Calculated properties

Crystal	Space group	Case	Method	Remark	Energy of substitution [eV]
orthorhombic AsGaInP	P222₁, No. 17	antimony at the arsenic position, 1 in every 8 substituted	DFT (PBEsol)	-	0.6
monoclinic C₆Nb₃V₂W	Pm, No. 6	molybdenum at the niobium position (site 3 of 3), 1 in every 6 substituted	DFT (PBEsol)	-	1.3
trigonal Bi₂Pb₂Po₂S₃	P3̄m1, No. 164	phosphorus at the polonium position, 1 in every 8 substituted	r2SCAN+rVV10	doubtful	1.2
AgTeO3	P21/m	Br substituting for Te (6-fold site), 1 in 8	DFT (r2SCAN)	-	6.4
stannite Cu2HgSiTe4	I-42m	Sb substituting for Te, 1 in 16	DFT (LDA)	doubtful: it includes the strain energy of another functional's geometry	0.6
rhombohedral CoMo₂NiSi₂	R3m, No. 160	tin at the silicon position (4-fold site), 1 in every 8 substituted	DFT (PBEsol)	-	0.8
tetragonal Al₆CuTi	P4/mmm, No. 123	tungsten at the titanium position, 1 in every 4 substituted	BLYP	doubtful: it includes the strain energy of another functional's geometry	1.2
D022 niobium trialuminide	-	ruthenium at the niobium position, 1 in every 9 substituted	PET-OMAD-S (machine-learned potential)	-	0.6
tetragonal BaLa₂S₄	I4̄2d, No. 122	chlorine at the sulfur position, 1 in every 16 substituted	hybrid DFT (HSE06)	doubtful: it includes the strain energy of another functional's geometry	0.8
trigonal AlInN₆Sc₄	P3m1, No. 156	oxygen at the nitrogen position (site 1 of 6), 1 in every 24 substituted	DFT (PBEsol)	-	-2.9
orthorhombic H₄MgSr	Cmc2₁, No. 36	scandium at the strontium position, 1 in every 8 substituted	DFT (PBEsol)	-	1.3
trigonal HgMg₃Te₆Zn₂	P3m1, No. 156	silver at the mercury position, 1 in every 4 substituted	DFT (r2SCAN)	-	0.6
orthorhombic CaIr₂Sn₂	Cmme, No. 67	zirconium at the calcium position, 1 in every 6 substituted	DFT (PBEsol)	-	0.6
hexagonal Nb₃S₄	P6₃/m, No. 176	nickel at the niobium position, 1 in every 12 substituted	r2SCAN+rVV10	doubtful: it includes the strain energy of another functional's geometry	2.2
rhombohedral Ag₂Al₇La₃	R3̄m, No. 166	copper at the silver position, 1 in every 8 substituted	SevenNet-l3i5 (machine-learned potential)	-	0.0
monoclinic arsenic triselenide	P2₁/c, No. 14	chlorine at the selenium position (site 1 of 3), 1 in every 24 substituted	optPBE-vdW	-	0.1